Calculated properties

rutile TiO2, (110) facet, film thickness 16.2 Å | r2SCAN | conduction band minimum below the vacuum level: 5.58 eV [observed: TiO2 (rutile, P42/mnm): electron affinity = 4 eV (single crystal, vacuum-reduced n-type, derived using Au work function 4.9 eV, Au Schottky barrier height)]